{"compound": "silinaite (NaLiSi2O5·2H2O)", "method": "r2SCAN", "highest polar longitudinal frequency [cm-1]": 3644}
{"compound": "CoSb2O6", "space_group": "P-31m", "method": "r2SCAN+U and HSE06", "highest polar longitudinal frequency [cm-1]": 714}
{"compound": "HfTe5", "space_group": "Cm", "method": "r2SCAN and r2SCAN+rVV10", "highest polar longitudinal frequency [cm-1]": 187}
{"compound": "K2Be2Si6O15", "space_group": "Cmc21", "method": "r2SCAN", "highest polar longitudinal frequency [cm-1]": 1252}
{"compound": "Ba3In2O6", "space_group": "I4/mmm", "method": "r2SCAN", "highest polar longitudinal frequency [cm-1]": 619}
{"compound": "Sr2GeSe4", "space_group": "P21", "method": "r2SCAN and r2SCAN+rVV10", "highest polar longitudinal frequency [cm-1]": 308}
{"compound": "SrTiGe2O7", "space_group": "C2", "method": "r2SCAN", "highest polar longitudinal frequency [cm-1]": 894}
{"compound": "Tb5O4(SeO3)2Cl3", "space_group": "C2/m", "method": "r2SCAN", "highest polar longitudinal frequency [cm-1]": 946}
{"compound": "YCu3S3", "space_group": "R-3", "method": "r2SCAN", "highest polar longitudinal frequency [cm-1]": 328}
{"compound": "CaCu2S2", "space_group": "P-3m1", "method": "r2SCAN", "highest polar longitudinal frequency [cm-1]": 328}
{"compound": "Al2Te5", "space_group": "Cmc21", "method": "r2SCAN and r2SCAN+rVV10", "highest polar longitudinal frequency [cm-1]": 385}
{"compound": "KBa4Bi3O", "space_group": "I4/mcm", "method": "r2SCAN and r2SCAN+rVV10", "highest polar longitudinal frequency [cm-1]": 320}
{"compound": "3R-MoS2", "space_group": "R3m", "method": "r2SCAN and r2SCAN+rVV10", "highest polar longitudinal frequency [cm-1]": 471}
{"compound": "Cd4BeSe5", "space_group": "I-4", "method": "r2SCAN and r2SCAN+rVV10", "highest polar longitudinal frequency [cm-1]": 462}
{"compound": "BaZn(BO3)F", "space_group": "P-6", "method": "r2SCAN", "highest polar longitudinal frequency [cm-1]": 1348}
{"compound": "BaBi2B4O10", "space_group": "P21/c", "method": "r2SCAN", "highest polar longitudinal frequency [cm-1]": 1392}
{"compound": "Bi2GeO5", "space_group": "Cm", "method": "r2SCAN", "highest polar longitudinal frequency [cm-1]": 782}
{"compound": "CrSn2F6", "space_group": "P-1", "method": "r2SCAN+U+rVV10 and HSE06", "highest polar longitudinal frequency [cm-1]": 557}
{"compound": "LaTiTaO6", "space_group": "Pna21", "method": "r2SCAN", "highest polar longitudinal frequency [cm-1]": 853}
{"compound": "Y2MgF8", "space_group": "C2/m", "method": "r2SCAN", "highest polar longitudinal frequency [cm-1]": 693}
{"compound": "Sc2Se2S", "space_group": "Immm", "method": "r2SCAN", "highest polar longitudinal frequency [cm-1]": 369}
{"compound": "In4As3P", "space_group": "P-43m", "method": "r2SCAN and r2SCAN+rVV10", "highest polar longitudinal frequency [cm-1]": 314}
{"compound": "SrCaCuO3", "space_group": "Imm2", "method": "r2SCAN and HSE06", "highest polar longitudinal frequency [cm-1]": 660}
{"compound": "Ba3GaN3", "space_group": "P63/m", "method": "r2SCAN", "highest polar longitudinal frequency [cm-1]": 583}
{"compound": "SrHfVO5", "space_group": "C2/c", "method": "r2SCAN+U and HSE06", "highest polar longitudinal frequency [cm-1]": 838}
{"compound": "MgVO3", "space_group": "Cmcm", "method": "r2SCAN+U and HSE06", "highest polar longitudinal frequency [cm-1]": 1084}
{"compound": "MgV2O5", "space_group": "Cmcm", "method": "PBEsol+U", "highest polar longitudinal frequency [cm-1]": 1070}
{"compound": "Sr2Fe2O5", "space_group": "Pbcm", "method": "r2SCAN+U and HSE06", "highest polar longitudinal frequency [cm-1]": 715}
{"compound": "SrCuMgF6", "space_group": "P-31c", "method": "r2SCAN and HSE06", "highest polar longitudinal frequency [cm-1]": 535}
{"compound": "α-SrSiO3", "space_group": "C2/c", "method": "r2SCAN", "highest polar longitudinal frequency [cm-1]": 1147}
{"compound": "CuCo2F9", "space_group": "C2", "method": "r2SCAN+U and HSE06", "highest polar longitudinal frequency [cm-1]": 706}
{"compound": "Ca2Bi2Se5", "space_group": "P-3m1", "method": "r2SCAN and r2SCAN+rVV10", "highest polar longitudinal frequency [cm-1]": 264}